{"compound": "silicon-rich hydrogenated amorphous silicon nitride (SiN:H) with 13% H (modelled as Si52N56H16)", "system": "reaction Si-N + HCl → Si-Cl + H-N of one molecule with one Si-N bond, at one 1.73 Å bond picked as typical, with the attacked Si bonded to 1 H, 2 N and 1 Si, and the leaving N to 3 Si at angles of 108° and 127° to the bond", "method": "PBE0-D3(BJ) on r²SCAN+rVV10 geometries", "remark": "the glass is a bond-switching model; the highest of 2 saddles; the attacked bond doesn't fully break; a higher saddle may lie on the way", "calculated Γ-point band gap of the cell at the transition state [eV]": 4.00}
{"compound": "transition state of the gas-phase protolysis Pt(CH3)3Cp + HI → Pt(CH3)2CpI + CH4", "system": "step 2 of 2 along the singlet reaction coordinate", "method": "ωB97X-D3(BJ)", "r_Pt–C (bond cleaved in the reaction) [Å]": 2.59, "Mayer bond order for the platinum–carbon bond that undergoes cleavage in the reaction": 0.32, "r_H–I (bond cleaved in the reaction) [Å]": 2.74, "Mayer bond order for the hydrogen–iodine bond that undergoes cleavage in the reaction": 0.12, "platinum–iodine distance for the bond that the reaction forms [Å]": 3.64, "Mayer bond index of the Pt-I bond that the reaction creates": 0.23}
{"compound": "bare (0001) β-Si3N4", "system": "surface Si atom (bonded to 3 N, and to C and Mg of the adsorbate; 0.2 Å below the adsorbate-free surface's top heavy atom) beside reacted MgCp2 (split into C5H5Mg (on N and Si) and C5H5 (on Si)), adsorption density 0.67 nm⁻²", "method": "r²SCAN on r²SCAN+rVV10 geometries", "remark": "the surface is metastable, as it has a lower form; other products may be lower", "atoms-in-molecules (AIM) charge on Si in the ground state [e]": 2.84, "Bader atomic charge q(Si) in the core-hole final state, hole charge counted [e]": 2.37}
{"compound": "fluorinated anatase TiO2(101), with 5.2 terminal F and 5.2 bridging F per nm²", "system": "recoil ejection of F from the surface, 1.16 nm² slab at 0 K, outermost F launched along the outward normal, 1 bond to substrate Ti", "method": "r²SCAN molecular dynamics", "remark": "not checked against measurements; from the kinematics of one elastic head-on hit from behind, so not a sputtering threshold", "lowest helium ion kinetic energy that can impart the threshold recoil [eV]": 10.7, "lowest neon ion kinetic energy that can impart the threshold recoil [eV]": 6.15, "lowest argon ion kinetic energy that can impart the threshold recoil [eV]": 7.03, "lowest krypton ion kinetic energy that can impart the threshold recoil [eV]": 10.2, "lowest xenon ion kinetic energy that can impart the threshold recoil [eV]": 13.9, "electron beam energy at the knock-on threshold [keV]": 50.7}
{"compound": "reaction Ru(Me-amd)2(CO)2* → Ru(CH3NC(CH3)NCH2)(Me-amd)(CO)2* + H* on Al-terminated RuAl(100) precovered with 14.9 Al per nm²", "system": "1.61 nm² cell, Me-amd: N,N'-dimethylacetamidinate", "method": "rev-vdW-DF2", "remark": "this method missed its lab check on clean surfaces' barriers; the surface itself rearranges; the layer is metastable", "forward activation barrier from the adsorbed reactant [eV]": 1.53, "transition-state energy relative to the gas-phase reactant [eV]": -0.70}
{"compound": "tetragonal polymorph of ZrO2 (P42/nmc) with 3.12% of its cation sites taken by Ca and 6.25% by Nb", "system": "unstressed, disorder represented by a single Zr29Nb2CaO64 quasirandom cell", "method": "r²SCAN", "remark": "the same calculation in r2SCAN+rVV10 missed its lab check", "relative energy with respect to the ferroelectric Pca2_1 phase [meV per formula unit]": 19.2}
{"compound": "Ge(110) surface with each topmost Ge atom bonded to one H atom", "system": "etch step (*Ge)(*GeH)GeF2 + HCl(g) → (*GeH)GeClF2 + *GeH (HCl breaking the Ge-Ge back bond; once the site has reacted with 1 HF), 1.36 nm² surface cell", "method": "r²SCAN+rVV10", "remark": "not checked against measurements", "adsorption energy E_ads before reaction (negative = exothermic) [eV]": -0.29, "product energy relative to the separated reactants [eV]": -0.66}
{"compound": "cristobalite-like GeSe2", "space_group": "I-42d", "system": "point defect Ag(i)", "method": "DD-RSH-CAM", "remark": "a lower state may be missing; a further charge may be stable; this method missed its lab check", "highest stable charge state [e]": 1}
{"compound": "surface reaction N2H4(ads) → 2 NH2(ads) on Rh(211) with 1.7 preadsorbed acetylacetonate ligands per nm²", "system": "1.78 nm² cell, acac: acetylacetonate", "method": "rev-vdW-DF2", "remark": "this method missed its lab check on clean surfaces' barriers; any barrier to entering the layer is left out", "transition-state energy relative to the gas-phase reactant [eV]": -1.36}
{"compound": "diffusion of the pair of substitutional Ta and a vacancy on Al sites along the Σ5 (310)[001] symmetric tilt grain boundary in CsCl-type IrAl", "method": "RPBE", "remark": "not checked against measurements", "segregation energy referenced to the identical defect in bulk IrAl (negative values favor segregation) [eV]": -1.03}
{"compound": "a-GaZnO (Ga:Zn = 1:1)", "system": "Ga atom (with a share of the trapped electrons; neighbours O at 1.86, 1.87 and 1.89 Å; H at 1.53 Å; nearest metal Zn at 2.90 Å; 1.53 Å from the defect) at an O vacancy with one H 3.9 Å away (charge -1; as H on metal; the missing O was bonded to 3 Ga; the metals nearest to the vacant site are Ga at 1.3 Å, Ga at 1.5 Å, Zn at 1.8 Å, Zn at 3.2 Å and Zn at 3.3 Å)", "method": "r²SCAN", "remark": "a learned potential made the glass; metals trap two of the electrons", "sphere-projected s population difference for the same atom (defective minus defect-free)": 0.09}
{"compound": "*CH3OH → *CH3O + *H on CH2CHCHCH2*-precovered Ru(0001), 2.0 CH2CHCHCH2* nm⁻²", "system": "surface cell area 1.02 nm²", "method": "RPBE//rev-vdW-DF2", "remark": "any barrier to entering the layer is left out", "transition-state energy relative to the gas-phase reactant [eV]": 0.85}